Simulation summary

- NiCr2SnO6 (R3): hybrid DFT (HSE06) (remark: doubtful) electron effective mass 1.66 m_e
- TaAlSeCl4 (#5): r²SCAN+SOC electron effective mass 2.53 m_e
- Ga2Al2AsSb3 (Cm): hybrid DFT (HSE06) electron effective mass 0.10 m_e
- RbAuSeO2 (#15): r²SCAN+D3(BJ)-ATM electron effective mass 0.63 m_e
- MgCdSnSe2S (#8): r²SCAN+D3(BJ)-ATM (remark: doubtful) electron effective mass 0.26 m_e
- NaSnAs (#156): DFT (r2SCAN) electron effective mass 0.24 m_e
- BaAu2O2 (#141): PBEsol+U electron effective mass 0.31 m_e
- K2PbSnSb2 (#156): DFT (r2SCAN) electron effective mass 0.17 m_e